At the ωB97M-V//ωB97X-D3(BJ) level, the gas-phase dissociation MgCp(SH)⁺ → MgCp⁺ + SH (remark: not checked against measurements) shows a dissociation energy D_0 of 1.53 eV.

At the transition-state theory on optB88-vdW//r²SCAN+rVV10 level, the reaction Ta(NMe2)5 → C10H29N5Ta* + H* (by C-H scission; Ta(NMe2)5 = pentakis(dimethylamido)tantalum) at a full inhibitor layer of butanethiol (bound by BuSH → C4H9S* + ½ H2; 6.1 per nm²) on bare Cu(111) (1.48 nm² cell, gas at 10 Pa) (remark: not checked against measurements; a surface atom is drawn up, over an unknown barrier; from a constrained structure, not a true saddle; with estimated vibrations) shows a log10 of the first-order rate constant for reaction of the adsorbed species, in s⁻¹, at 250 °C of -31.2.

At the r²SCAN+rVV10 level, Al0.67Sc0.33N (wurtzite), Y content 8.33% of cation sites ((0001) film, equibiaxial strain +1%, one SQS realization, cell contents Al28Sc16Y4N48) (remark: not checked against measurements) shows a lattice parameter a of 3.360 Å and a unit-cell parameter c of 4.951 Å.

At the rev-vdW-DF2 level, the reaction Rh(hfac)* + O* → Rh* + CF3C(O)2CHC(CF3)O* on Rh(211) (hfac: hexafluoroacetylacetonate) shows a d_TS(Rh-O), breaking bond of 4.51 Å, a TS C···O distance (bond formation) of 2.14 Å, a magnitude of the TS imaginary frequency with the slab atoms held fixed of 153 1/cm, a total net Bader charge of the adsorbed species in the TS geometry of -1.47 e and a zero-point energy contribution to the forward activation barrier of -0.04 eV.

At the r²SCAN+rVV10 on r²SCAN geometries level, one impact of a neutral 50 eV Ar atom on bare Si(100), with buckled dimers (p(2×2)) (incident along the normal, aimed at a point 0.1 Å from the highest Si atom, on a line that passes 0.10 Å from Si at the top and 1.82 Å from Si 1.4 Å below the top, slab at 0 K) (remark: not checked against measurements; a longer run might end differently; one trajectory, not a mean) shows an energy of the relaxed post-impact slab and all outgoing species at rest, relative to the initial slab plus the isolated projectile of 5.14 eV.

At the HSE06 on r²SCAN geometries level, a Zn atom (bonded to 4 O; 3.49 Å from the defect) at an O vacancy (charge 0; the missing O was bonded to 2 Ga and 1 Zn; nearest metals Ga at 1.4 Å, Ga at 1.6 Å, Zn at 2.2 Å, Ga at 3.3 Å and In at 3.3 Å) in InGaZnO4 (amorphous, low density, 5.24 g/cm³) (remark: such values missed their lab check; a learned potential made the glass) shows a C_Q(⁶⁷Zn) of 28.7 MHz.

At the ωB97M-V/C-PCM//B3LYP-D4 level, the wet chemical oxidation of the Si-Ge bond in SiGe (cluster model Si(GeH3)2F-GeH3) by HO2⁻ in water (stepwise oxidative pathway, 1 M etchant, 3 added explicit waters) (remark: this method missed its lab check; the change with temperature is unreliable; rough, as its top isn't a saddle; ωB97M-V's barriers for Ge and SiGe are far above those from measured etch rates) shows a log10(k_Eyring/s⁻¹) per bond at 80 °C with 1 mol/L etchant of 4.1.

According to r²SCAN+rVV10 on rescaled rev-vdW-DF2 geometries, the Mo_Nb defect 4.1 Å beneath the Si-terminated (10-12) surface of NbSi2 (remark: the same calculation in rev-vdW-DF2 missed its lab check on pure metals) has a reaction energy ΔE for host + Mo(s) → Mo-substituted host + Nb(s) of 0.37 eV.

According to r²SCAN ΔSCF on r²SCAN+rVV10 geometries, a Hf atom (in HfI4; bonded to 4 I, and to O of the surface) of reacted HfI4 (inserted into a surface Si-O bond) on dried amorphous SiO2, with strained, exposed Si and 1.4 free OH per nm² (coverage 0.69 per nm²) (remark: not checked against measurements; one small patch, and a learned potential made the glass; the surface is metastable, as it has a lower form; other products may be lower; less sure for a transition metal in a compound) has a Hf 4f7/2 XPS peak shift in binding energy, referenced to Hf with 4 bonded I neighbours in HfI4 vapour of -0.58 eV, an initial-state component of the Hf 4f7/2 binding energy shift with respect to Hf coordinated by 4 I atoms in gaseous HfI4 of -0.18 eV and a final-state contribution to the Hf 4f7/2 core-level shift relative to Hf bonded to 4 I in gas-phase HfI4 of -0.40 eV.

According to HSE06 hybrid DFT, migration of the Al_{In}–V_{In} pair in zinc-blende InP [F-43m, #216] (path: the lowest for long-range travel, charge -3) (remark: the same calculation in r2SCAN missed its lab check) has a migration volume (positive if pressure raises the barrier) of -3.8 Å³, a dE_m/dε for in-plane biaxial strain, (001) plane (ε > 0 in tension, min. over orientations) of -40 meV/%, a dE_m/dε for in-plane biaxial strain, (001) plane (ε > 0 in tension, max. over orientations) of 126 meV/%, a minimum strain derivative of the migration barrier over orientations, uniaxial stress along [110] (tensile strain positive) of -21 meV/% and a highest change in migration barrier per unit tensile strain over all orientations, uniaxial stress along [110] of 71 meV/%.

At the LAK on r²SCAN geometries level, an O atom (of a hydroxyl; neighbours Zn at 1.95 Å (which has 4 O), Zn at 1.99 Å (4 O), Zn at 2.04 Å (4 O); H at 1.030 Å; 1.03 Å from the defect) at interstitial H (charge +1; as a hydroxyl; nearest metals Zn at 2.4 Å, Zn at 2.6 Å, Zn at 2.6 Å, Zn at 2.6 Å and Zn at 2.7 Å) in amorphous indium zinc oxide with an atomic In:Zn ratio of 1:2 (remark: such values missed their lab check; a learned potential made the glass; the structure isn't a minimum in HSE06) shows a ¹⁷O quadrupolar coupling constant C_Q of -3.09 MHz and an asymmetry η_Q of the quadrupole coupling tensor of 0.22.

At the r²SCAN+rVV10//rev-vdW-DF2 level, C2H4/Ir(111) (remark: the same calculation in rev-vdW-DF2 missed its lab check) shows an adsorbate binding energy (negative = attractive) of -1.60 eV and an E_f (vs. CH4(g), H2(g)) of 1.02 eV.